{"compound": "clean, distorted cubic TaN(100) surface", "system": "surface Ta atom (bonded to 5 N, and to F and C of the adsorbate; 0.1 Å below the adsorbate-free surface's top heavy atom) beside reacted hexafluorobutadiene (split into C4F2 (on N and Ta) and 4 × F (on Ta)), coverage 0.65 × 10¹⁴ cm⁻²", "method": "PBEsol ΔSCF on r²SCAN+rVV10 geometries", "remark": "its lab check passed, but had no case like this; the thin slab distorts; the surface is metastable, as it has a lower form; the slab is probably too thin, so it may be 0.4 eV off; its calibration, in a metal, may not carry over; other products may be lower", "EB(Ta 4f7/2) (EF = 0, calibrated to one experimental line) [eV]": 24.73}